Calculated properties

OH-terminated amorphous SiO₂ (4.1 OH nm⁻²), HfCl4 adsorbed on a full inhibitor layer of benzoic acid (bound by PhCOOH + OH* → C7H5O2* + H2O; 3.4 per nm²), less one molecule per cell,, in-plane cell area 1.45 nm² by transition-state theory on ωB97M-V//r2SCAN+rVV10 (remark: not checked against measurements; one patch of a glass that a learned potential made; the slab has a lower form; with estimated vibrations) => Arrhenius activation energy of molecular desorption at 250 °C 1.66 eV, log10 of the rate coefficient for molecular desorption in s⁻¹ at 150 °C -1.5, log10 of the rate coefficient for molecular desorption in s⁻¹ at 250 °C 2.3, log10 of the rate coefficient for molecular desorption in s⁻¹ at 350 °C 4.8
amino-functionalized HfO₂(001) (monoclinic phase, μ-NH₂ coverage 3.8/nm², μ-OH coverage 3.8/nm²), reaction N-H* + HfCl4 → N-HfCl3* + HCl at a full inhibitor layer of aniline (bound by aniline + NH2* → C6H6N* + NH3; 3.8 per nm²), less one molecule per cell,, 1.06 nm² supercell, gas pressure 10 Pa by transition-state theory on r2SCAN+rVV10 (remark: not checked against measurements; the slab has a lower form; with estimated vibrations) => log10 of the net rate per site in s⁻¹ at 150 °C, ignoring competing reactions -3.1, log10 of the net rate per site in s⁻¹ at 250 °C, ignoring competing reactions 0.0, log10 of the net rate per site in s⁻¹ at 350 °C, ignoring competing reactions 2.1
clean W(110) surface, reaction [C6H5N]H* + Mo(NMe2)4 → [C6H5N]Mo(NMe2)3* + HNMe2 (Mo(NMe2)4 = tetrakis(dimethylamido)molybdenum) at a full inhibitor layer of aniline (bound by aniline → C6H6N* + ½ H2; 2.7 per nm²), in-plane cell area 1.48 nm² by r2SCAN+rVV10 (remark: not checked against measurements) => transition-state energy relative to the separated reactants 0.53 eV, activation energy from the adsorbed state 1.35 eV, ΔE_r for forming the adsorbed products from the non-interacting reactants -0.98 eV, energy of the separated products relative to the separated reactants -0.56 eV
amorphous Si3N4 with 4.3 NH2 and 4.3 NH per nm², reaction N-H* + HfCl4 → N-HfCl3* + HCl at a full inhibitor layer of pinacolborane (bound by HBpin + H* → BC6H12O2* + H2; 1.7 per nm²), 1.16 nm² cell, gas at 10 Pa by transition-state theory on r2SCAN+rVV10 (remark: not checked against measurements; an unconfirmed saddle; its edge-sharing tetrahedra may be unusually reactive; one patch of a glass that a learned potential made; the slab has a lower form; with estimated vibrations) => Arrhenius activation energy referenced to the adsorbed state at 250 °C 1.26 eV, lg(A/s⁻¹) for the forward reaction of the adsorbed reactant, T = 250 °C 13.1, log10(k/s⁻¹) from the adsorbed state at 250 °C 0.9, log10 of the reverse rate constant in s⁻¹ at 250 °C 10.3, log10 of the reaction probability per surface collision at 250 °C -1.8
bare TiN(100) slab, reaction Mo(CO)6 → Mo(CO)5* + CO* at a full inhibitor layer of 1,2,4-triazole (bound by triazole → C2H2N3* + ½ H2; 5.6 per nm²), less one molecule per cell,, 1.78 nm² supercell, gas pressure 10 Pa by transition-state theory on optB88-vdW//r2SCAN+rVV10 (remark: not checked against measurements; from a constrained structure, not a true saddle; its electronic state is in doubt; the final products' energy is unknown; with estimated vibrations) => log10 of the net rate per site in s⁻¹ at 150 °C, ignoring competing reactions -42.5, log10 of the net rate per site in s⁻¹ at 250 °C, ignoring competing reactions -34.8, log10 of the net rate per site in s⁻¹ at 350 °C, ignoring competing reactions -29.5
OH-terminated amorphous Al₂O₃ (7.2 OH nm⁻²), reaction SiPh(OMe)3 → SiPh(OMe)2* + OMe* (with one of the surface's OH pulled off it and onto the Si, so that the unit has no bond to the surface; SiPh(OMe)3 = trimethoxy(phenyl)silane), 2.22 nm² supercell, gas pressure 10 Pa by transition-state theory on ωB97M-V//r2SCAN+rVV10 (remark: r2SCAN+rVV10 missed its lab check on sticking probabilities; a higher saddle may lie on the way; one patch of a glass that a learned potential made; the slab has a lower form; with estimated vibrations) => log10(k/s⁻¹) from the adsorbed state at 250 °C 1.2
W-terminated WC(0001), bare, HfCl4 adsorbed on a full inhibitor layer of aniline (bound by aniline → C6H6N* + ½ H2; 3.4 per nm²), less one molecule per cell,, 0.88 nm² supercell, gas pressure 10 Pa by transition-state theory on r2SCAN+rVV10 (remark: not checked against measurements; the layer has a lower form; with estimated vibrations) => log10(θ) at adsorption-desorption equilibrium for the intact molecule, 250 °C, reactions ignored 0.0
disordered RuO2 layer on Ru(0001), with 3.8 OH per nm² (a model of ruthenium's native oxide), tetrakis(dimethylamido)hafnium adsorbed on a full inhibitor layer of aniline (bound by aniline + OH* → C6H6N* + H2O; 3.8 per nm²), 1.57 nm² cell by r2SCAN+rVV10 (remark: one patch of a glass that a learned potential made) => shortest Hf–H distance between the molecule and an inhibitor (Hf in the molecule, H in the inhibitor) 3.06 angstrom, precursor Hf height above the top non-hydrogen atom of the undisturbed layer 2.2 angstrom, q_Bader of the adsorbed molecule 0.02 e
Ru(0001) (bare) versus a-HfO₂ with 6.7 F nm⁻², initial uptake of tricarbonyl(2,3-dimethylbutadiene)ruthenium with no inhibitor, at 10 Pa precursor by transition-state theory on r2SCAN+rVV10 (no better than guessing on published processes) (remark: this method missed its lab check on sticking probabilities; first steps on ideal surfaces, not a film's selectivity; one patch of a glass that a learned potential made; the slab has a lower form; this approach missed its lab check on selectivity; uptake on Ru(0001) may be too high) => log10 uptake-rate ratio, Ru(0001) vs. F-terminated HfO₂, at 150 °C 8.0, log10 uptake-rate ratio, Ru(0001) vs. F-terminated HfO₂, at 250 °C 7.5, log10 uptake-rate ratio, Ru(0001) vs. F-terminated HfO₂, at 350 °C 7.2
bare Cu(100), tricarbonyl(trimethylenemethane)ruthenium adsorbed on a full inhibitor layer of aniline (bound by aniline → C6H6N* + ½ H2; 3.9 per nm²), less one molecule per cell,, 1.01 nm² cell by r2SCAN+rVV10 => shortest H–C distance between the molecule and an inhibitor (H in the molecule, C in the inhibitor) 2.58 angstrom, precursor Ru height above the top non-hydrogen atom of the undisturbed layer 0.9 angstrom, q_Bader of the adsorbed molecule -0.03 e
OH-terminated amorphous InGaZnO₄ (6.9 OH nm⁻²), reaction O-H* + Hf(NEtMe)4 → O-Hf(NEtMe)3* + HNEtMe (Hf(NEtMe)4 = tetrakis(ethylmethylamido)hafnium), 2.33 nm² supercell, gas pressure 10 Pa by transition-state theory on HSE06-D3(BJ)//r2SCAN+rVV10 (remark: not checked against measurements; one patch of a glass that a learned potential made; other bonds change too; the slab has a lower form) => E_a for desorption of the gaseous product (Arrhenius, 250 °C) 0.84 eV, lg(k_des/s⁻¹) for gaseous product desorption, T = 250 °C 10.1
H-passivated Ge(100)-2×1 with each dimer atom bonded to one H, reaction Ge-H* + B2H6 → Ge-B2H5* + H2, in-plane cell area 1.28 nm² by r2SCAN+rVV10 (remark: this method missed its lab check on barriers; a higher saddle may lie on the way; other bonds change too; the saddle may be that of another motion) => activation energy from the adsorbed state 1.27 eV, transition-state energy relative to the separated reactants 1.07 eV